DFT results

r2SCAN meta-GGA gives CdTe:In (F-43m, N_In = 9.0×10²⁰ cm⁻³, 6.25% of Cd sites) (periodic array of neutral dopants, at the undoped r2SCAN+rVV10 lattice, no spin-orbit coupling) (remark: not checked against measurements; its carriers are neither clearly free nor bound) a mean energy of the minority-spin In s level in the conduction band (above the valence band edge) of 1.89 eV, a bottom of the minority-spin In s level in the conduction band (above the valence band edge) of 1.70 eV, a top of the minority-spin In s level in the conduction band (above the valence band edge) of 1.97 eV, a filling of the minority-spin In s level in the conduction band of 2 % and a share on In of the minority-spin In s level in the conduction band of 34 %.